Computed values

2-atom Co cluster on H-passivated Si(111) with one H per surface Si atom, lowest energy found, reactions with the surface allowed | rev-vdW-DF2 (remark: the same calculation in r2SCAN+rVV10 missed its lab check; it reacts with the surface, and a lower structure may well be missing) | formation energy per atom relative to the bulk metal: 1.56 eV | binding energy per atom relative to free atoms (positive = bound): 3.61 eV
breaking of the Ge-Si bond in a cluster model of SiGe, GeHF2-SiH3, on reaction with OH⁻ in the aqueous phase, 3 extra explicit H2O, [etchant] = 1 M, associative pathway | ωB97M-V/C-PCM//B3LYP-D4 (remark: this method missed its lab check) | free energy of the pre-reaction complex with respect to the isolated reactants at 25 °C: 32.4 kJ mol⁻¹ | Gibbs free energy of the first intermediate (adduct) relative to the separated reactants at 25 °C: -49.2 kJ mol⁻¹ | G_rel of intermediate 2 after bond scission and attachment of a new group to the center (25 °C, reference: separated reactants): 76.2 kJ mol⁻¹ | Gibbs free energy of the product complex relative to the separated reactants at 25 °C: -92.1 kJ mol⁻¹
bare TiN(100) surface, reaction Mo(NtBu)2(NMe2)2 → Mo(NtBu)2(NMe2)* + NMe2* (Mo(NtBu)2(NMe2)2 = bis(tert-butylimido)bis(dimethylamido)molybdenum) at a full inhibitor layer of acetylacetone (enol) (bound by Hacac → C5H7O2* + ½ H2; 3.4 per nm²), lateral cell area: 1.78 nm² | rev-vdW-DF2//r2SCAN+rVV10 (remark: not checked against measurements; from a constrained structure, not a true saddle; its electronic state is in doubt) | activation energy from the adsorbed state: 4.38 eV
Ga3Ta5 (I4/mcm, #140), geometry optimized at the r²SCAN level | HSE06 + Boltzmann transport with a constant mean free path (remark: not checked against measurements) | three-axis average of the transverse orbital MR at a field-mean free path product of 100 T nm: 4.2 % | three-axis average of the transverse orbital MR at a field-mean free path product of 1000 T nm: 80 % | orbital contribution to the longitudinal magnetoresistance at Bλ = 100 T nm, averaged over x, y and z: 2.3 % | orbital contribution to the longitudinal magnetoresistance at Bλ = 1000 T nm, averaged over x, y and z: 35 %
(0001) surface of β-Si3N4 covered by 6.0 NH2 and 6.0 NH per nm², reaction N-H* + N-HfCl3* → (N)2HfCl2* + HCl (later ligand exchange; following N-H* + HfCl4 → N-HfCl3* + HCl; the grafted Hf is bonded to one N and three NH2 of the surface), 1.50 nm² slab cell | r2SCAN+rVV10 (remark: this method missed its lab check on barriers) | activation barrier: 1.23 eV | barrier for the back reaction of the adsorbed products: 0.10 eV | ΔE‡_overall, largest rise from any state to a subsequent one, desorption step included: 1.55 eV
HfCp adsorbed on Si-terminated HfSi(210) (axes b < c < a) | optB88-vdW//rev-vdW-DF2 (remark: the same calculation in rev-vdW-DF2 missed its lab check) | formation energy relative to Hf(s), CH4(g) and H2(g): 4.39 eV
Ca-Ti co-doped wurtzite GaN with 25% Ca and 25% Ti on the cation sites, zero stress, one Ga24Ca12Ti12N48 special quasirandom structure (SQS) | r2SCAN+rVV10 | effective number of nearest neighbors of Ga: 3.9 | average bond length of Ga: 1.961 angstrom | effective number of nearest neighbors of Ca: 4.1 | average bond length of Ca: 2.311 angstrom | effective number of nearest neighbors of Ti: 3.7 | average bond length of Ti: 1.917 angstrom
Zn(SH)⁺ + SH + 2e⁻ channel in electron ionization of gas-phase Zn(SH)2 | B2GP-PLYP-D3(BJ)//ωB97X-D3(BJ) (remark: not checked against measurements) | E_th (thermochemical, 0 K): 11.64 eV
gas-phase dissociation GeEt2Cl2⁺ → GeEt2Cl + Cl⁺ | ωB97M-V//ωB97X-D3(BJ) (remark: not checked against measurements) | energy of dissociation at 0 K: 7.86 eV
interstitial H2 in a-InGaZnO4, E_C − E_F = 0 eV, reference: H2(g) | r2SCAN (remark: a learned potential made the glass; not checked against measurements) | standard deviation in the energy of formation of non-dissociated H2 across sites adjoining voids (net charge 0): 0.08 eV
AlTi (P4/mmm, #123), unsupported (111) film with a thickness of 0.69 nm, made, 3 atomic layers thick, transport along [1-10] at 300 K, indices refer to the four-atom unit cell | r2SCAN (remark: not checked against measurements; magnetic here, unlike the bulk, perhaps spuriously; functionals differ widely on its moments) | ballistic electrical conductance per unit width with a rigid -0.2 eV shift of the Fermi level: 4.29 G₀/nm | ballistic electrical conductance per unit width with a rigid -0.1 eV shift of the Fermi level: 3.83 G₀/nm | ballistic electrical conductance per unit width with a rigid +0.1 eV shift of the Fermi level: 3.75 G₀/nm | ballistic electrical conductance per unit width with a rigid +0.2 eV shift of the Fermi level: 4.38 G₀/nm
H2 adsorbed on the Ir(111) surface precovered with 9.7 × 10^14 O atoms/cm², simulation cell of 1.03 nm² in the surface plane | rev-vdW-DF2 (remark: the search may have missed a lower arrangement of the layer) | hydrogen–hydrogen bond length in the adsorbate: 0.75 angstrom
amorphous SiO2 with 4.1 OH per nm², reaction O-H* + HfCp(NMe2)3 → O-Hf(C5H5)(NMe2)2* + HNMe2 (HfCp(NMe2)3 = (cyclopentadienyl)tris(dimethylamido)hafnium) at a full inhibitor layer of 2,2,6,6-tetramethyl-3,5-heptanedione (enol) (bound by Hthd + OH* → C11H19O2* + H2O; 1.4 per nm²), less one molecule per cell,, 1.45 nm² cell, gas at 10 Pa | transition-state theory on r2SCAN+rVV10 (remark: not checked against measurements; from a constrained structure, not a true saddle; one patch of a glass that a learned potential made; the slab has a lower form; with estimated vibrations) | Arrhenius activation energy of the reaction from the adsorbed state at 250 °C: 0.06 eV | log10 of the attempt frequency for reaction from the adsorbed state in s⁻¹ at 250 °C: 10.2 | log10 k_fwd (k_fwd in s⁻¹, adsorbed reactant) at 250 °C: 9.7 | base-10 logarithm of the reverse rate coefficient in s⁻¹ at 250 °C: 5.8 | log10 of the fraction of impinging molecules that react at 250 °C: -0.6
aqueous species Hf(O2)(OH)4(H2O)²⁻, distorted pentagonal bipyramidal, singlet, ligand bound by 2 O; ligand, in any protonation state: peroxide | ωB97M-V/SMD//B3LYP-D4 with no outer waters | Hf–O(ligand) WBI: 0.59 | WBI_min(Hf–OH): 0.59 | highest Wiberg bond index (WBI) between Hf and a hydroxide ligand: 0.61 | Hf–OH2 Wiberg bond index: 0.23
the reaction CH3C(CH)C(CH3)CHO* → CH3C(C)C(CH3)CHO* + H* on Ru(10-15) | rev-vdW-DF2 (remark: not checked against measurements) | Δ_rE for separately adsorbed species: -0.66 eV
BHBr* → BH* + Br* on W(110) | rev-vdW-DF2 (remark: this method missed its lab check) | E_a from the adsorbed reactant: 0.20 eV
acidic Si–N hydrolysis (cluster: Si(NH2)3-NHSi(CH3)3, model for: SiCN, etchant: aq. H3O⁺), 3 extra explicit H2O, [etchant] = 1 M, associative pathway | PBE0-D3(BJ)/SMD//B3LYP-D4 (remark: this method missed its lab check; the vibrations don't confirm a saddle) | G_rel of the 6th TS (Si–N bond scission, T = 25 °C, zero at separated reactants): -41.2 kJ mol⁻¹
step in which adsorbed CH3CH and adsorbed O react to give adsorbed CH2CH and adsorbed OH on Pt(111) | RPBE//rev-vdW-DF2 (remark: not checked against measurements) | Δ_rE for separately adsorbed species: -0.14 eV
gaseous AlCl2(NMe3), name: dichloro(trimethylamine)aluminium | ωB97M-V//ωB97X-D3(BJ) | Al 3s character of the vertically ionized orbital: 37 % | Al 3p character of the vertically ionized orbital: 31 % | Cl 3p character of the vertically ionized orbital: 18 % | share of the vertical-ionization hole orbital not accounted for by the isolated atoms' occupied shells: 8 % | rms radius of the hole orbital for vertical ionization: 1.9 angstrom
Al-terminated Al3Ti(110) slab with one Sn atom substituted for Al in its uppermost atomic plane | BEEF-vdW on rescaled rev-vdW-DF2 geometries (remark: the same calculation in rev-vdW-DF2 missed its lab check on pure metals) | E_sub (Sn replacing Al, solid α-Sn and solid Al references): -0.36 eV | energy change on moving the impurity to this site from an equivalent site 5.4 Å below the surface: -0.94 eV
Hf on Zr's site in free-standing monolayer 1T-ZrS2 | r2SCAN+rVV10 (remark: a lower bound, as the guest's own compounds aren't counted; not checked against measurements) | E^f[D^0] at the Zr-rich limit, with hcp Hf as the Hf reservoir: -0.01 eV | E^f[D^0] at the S-rich limit, with hcp Hf as the Hf reservoir: -5.20 eV
hydrogenated amorphous silicon, with 10% H (modelled as H12Si108), one triplet O2 molecule | r2SCAN+rVV10 (remark: not checked against measurements; a learned potential made the glass; the search can miss sites where the gas takes an electron or reacts; for the intact gas, which may also react with the glass; may be too low, as a cell with no path isn't counted; in some cells the gas reacts beyond the saddle, or another electronic state may be lower) | barrier to permeation (highest point of the easiest path through the glass, relative to the free gas, median from one cell): 1.21 eV | barrier to permeation with zero-point energy (highest point of the easiest path through the glass, relative to the free gas, median from one cell): 1.23 eV | barrier to diffusion (highest point of the easiest path through the glass, relative to the lowest site, median from one cell): 1.25 eV | barrier to diffusion with zero-point energy (highest point of the easiest path through the glass, relative to the lowest site, median from one cell): 1.26 eV
Al (Fm-3m), Pd on Al's site at the 1/2⟨110⟩ edge dislocation, Burgers vector 1/2⟨110⟩, line along ⟨112⟩, glide plane (111), one defect per 9.8 Å of line | RPBE on PBEsol geometries (remark: the same calculation in r2SCAN missed its lab check) | segregation energy to the dislocation, sign chosen so that positive means attraction: 0.16 eV
reaction Al(CH3CH(CH2)CH3)2(N(CH3)2)* → Al(CH3CH(CH2)CH3)(N(CH3)2)* + CH3CH(CH2)CH3* on Al-terminated Al3Ta(110) | optB88-vdW//rev-vdW-DF2 (remark: this method puts whole depositions too far uphill) | Δ_rE for separately adsorbed species: -0.09 eV